Simulation summary

[PBEsol] monoclinic NaNb3O8 (C2/c): lowest optical phonon at the zone centre (negative if imaginary) = 72.05 cm⁻¹, mean electronic relative permittivity = 5.483, long-wavelength refractive index (mean over directions) = 2.342